- triclinic GeZr3 (space group P1, No. 1), neutral antisite Zr on the Ge sublattice, 32-atom simulation cell: r²SCAN average nearest-neighbor outward relaxation at the defect site 0.083 Å, maximum change in position of a host atom 0.293 Å
- tetragonal AuCu2Mg (space group I4/mmm, No. 139): GGA-PBEsol DOS near EF (about ±0.4 eV) 0.297 states/eV per atom, Hill shear modulus 45.97 GPa, Hill-averaged Young's modulus 122.7 GPa, C11 159.9 GPa, C12 96.83 GPa, C13 111.6 GPa
- tetragonal CoP2SrV (space group I-4m2, No. 119): HLE17 magnetic moment per atom 0.51 μB/atom
- orthorhombic AgCa2N (space group Cmcm, No. 63): HSE (remark: doubtful: it includes the strain energy of another functional's geometry) formation enthalpy -0.57 eV per atom
- monoclinic AgBaCrTe3 (space group P2_1/m, No. 11), (001)-oriented surface, 9.5 Å slab: vdW-DF2 magnetic moment per atom 0.50 μB/atom
- trigonal IrRu (space group P-3m1, No. 164), (10-10)-oriented surface, 7.0 Å slab: r²SCAN average nearest-neighbor distance 2.602 Å, height difference between the highest and lowest nuclei in the film 5.249 Å, minimum nearest-neighbour distance 2.570 Å
- orthorhombic GaInSrZn2 (space group Imm2, No. 44): MS-PBEl calculated electronic band gap 0.00 eV
- orthorhombic Bi2LaSb2 (space group Cmcm, No. 63): r²SCAN calculated electronic band gap 0.00 eV
- tetragonal CaGaSc (space group P4/nmm, No. 129), Ge replacing Ga, sublattice concentration 1/8: HISS (remark: doubtful: the average over energy may be far from the value at the Fermi level itself, and can even change the other way) DOS near EF (about ±0.4 eV) 0.264 states/eV per atom
- monoclinic Al2Ga3In2N7 (space group Cm, No. 8), Si replacing Ga (site 3 of 3), 16.7% Si substitution: r²SCAN calculated max. energy gap near EF 1.470 eV, calculated energy gap between occupied and unoccupied states 0.000 eV
- hexagonal AgBaBi (space group P6_3/mmc, No. 194), Sb replacing Bi, sublattice concentration 1/8: SOGGA calculated energy gap between occupied and unoccupied states 0.000 eV
- tetragonal GaInScZr (space group P4mm, No. 99), (110)-oriented surface, 4.3 Å slab: TASK calculated electronic band gap 0.00 eV
- monoclinic Hf3S4Se4Ti (space group Pm, No. 6), atomically thin sheet, number of layers: 1: rVV10 E_vac − E_VBM 5.84 eV
- tetragonal AgCu2LiSe4Zr (space group P-42m, No. 111): r²SCAN electron band mass 0.34 m0
- tetragonal BaO6Ru2Sr (space group I-42m, No. 121), (100)-oriented surface, 8.3 Å slab: r²SCAN average nearest-neighbor distance 2.063 Å, height difference between the highest and lowest nuclei in the film 7.763 Å, minimum nearest-neighbour distance 1.833 Å
- tetragonal Br5Cs2NbS (space group I4mm, No. 107), neutral antisite Br on the S sublattice, 36-atom simulation cell: HSE calculated energy gap between occupied and unoccupied states 1.377 eV, net spin magnetisation per cell 1 μ_B, max. atomic spin moment ms 0.796 μ_B
- Mg2Ru2P (space group P4/mbm), (100) surface, 12.0 Å film: GGA-PBEsol electron work function 3.63 eV
- GeSbTe3 (space group P21/m): r2SCAN+rVV10 average layer spacing d_avg 10.37 Å
- RbBa2TaO5 (space group Immm): r²SCAN calculated electronic band gap 3.75 eV
- orthorhombic Fe4Mn (space group Fmmm, No. 69), (010)-oriented surface, 5.9 Å slab: r²SCAN (remark: doubtful) DOS near EF (about ±0.2 eV) 1.004 states/eV per atom, spin polarisation in the vicinity of the Fermi level -49.83 %, max. atomic spin moment ms 3.268 μ_B
- MoIr (space group P4/mmm), (110) surface, 7.7 Å film: GGA-PBEsol specific surface energy 3.54 J/m2
- Cd5ZnS4Se2 (space group Pmm2): r²SCAN cell parameter a 4.138 Å, unit cell dimension b 12.52 Å, c 5.892 Å
- cubic N4Si3, Rh replacing Si (4-fold site), 4.17% Rh substitution: TASK net spin magnetisation per cell 1.023 μ_B, max. atomic spin moment ms 0.627 μ_B
- tetragonal TaZn8 (space group I4/mmm, No. 139), (100)-oriented surface, 12.3 Å slab: HSE calculated electronic band gap 0.00 eV